First-principles data

LC-ωPBE-D3(BJ)/SMD//B3LYP-D4 with no outer waters gives the conversion of aqueous [Mn(HO2)(H2O)5]²⁺ to [Mn(HO2)2(H2O)4]⁺ by uptake of HO2⁻ and loss of H2O (ligand, in any protonation state: peroxide) (remark: the same calculation in ωB97M-V/SMD missed its lab check; the method's mean absolute error on like measurements is 8.8 log units; spin-contaminated) a log10 of the stability constant at 25 °C of 18.4.
PBEsol on HSE06 geometries gives the model's only Si atom bonded to three O and one H in the amorphous SiO2 in a stack of SiO2 on Si(001) under 1.5% biaxial compression (remark: atoms' shifts narrowly missed their lab check; one small model of the interface; the frozen core made Si's shifts 12% too large in test molecules; includes this model's interface dipole) an initial-state Si 2p binding-energy shift (relative to the mean line inside the Si) of 1.07 eV.
rev-vdW-DF2 predicts that Ru(cyclo[C(CH2CH3)CCHCHCH])(EtCp) adsorbed on Ru(10-15) (remark: this method missed its lab check) has a formation energy relative to Ru(s), CH4(g) and H2(g) of 9.38 eV.
LAK on r²SCAN geometries gives an In atom (bonded to 5 O at 2.08 to 2.21 Å) (the highest in coupling of 3 such) in am-In2O3 (undefected host, quenched structure no. 1) (remark: such values missed their lab check, which had only other elements; a learned potential made the glass) a ¹¹⁵In NQCC (C_Q) of 182 MHz.
r2SCAN predicts that the fcc Ir Σ3(111)[1-10] symmetric tilt GB (coherent twin) with Cu solute (areal solute density 1.3 atoms/nm²) (remark: this method missed its lab check) has a lowest segregation energy E_seg,min with respect to the most stable solute site in bulk Ir (negative if bound) of -0.22 eV.
scalar-relativistic r²SCAN predicts that an isolated system of one neutral hydrogen atom and one neutral niobium atom (unrestricted formalism, lowest electronic state obtained) has a number of excess majority-spin electrons at a distance of 0.25 Å of 6, a number of excess majority-spin electrons at a distance of 0.3 Å of 6, a number of excess majority-spin electrons at a distance of 0.35 Å of 6, a number of excess majority-spin electrons at a distance of 0.4 Å of 4, a number of excess majority-spin electrons at a distance of 0.45 Å of 4 and a number of excess majority-spin electrons at a distance of 0.5 Å of 4.
r2SCAN gives polar orthorhombic (Pca21) ZrO2 with Al on 3.12% of the cation sites and F on 1.56% of the anion sites (stress-free, one quasi-random Zr31AlO63F cell, single domain, axis 1 the long one and 3 along the polarization as counted from fluorite) (remark: not checked against measurements) an elastic constant C44 of 83 GPa, an elastic constant C55 of 75 GPa and an elastic constant C66 of 112 GPa.
r²SCAN with semicore states predicts that an O atom (bonded to 2 In and 2 Zn at 1.92 to 2.53 Å) in a-In–Ga–Zn–O with cation ratio In:Ga:Zn = 4:2:3 (undefected host, quenched structure no. 4) (remark: such values missed their lab check; a learned potential made the glass) has a ¹⁷O QCC (C_Q) of 3.45 MHz.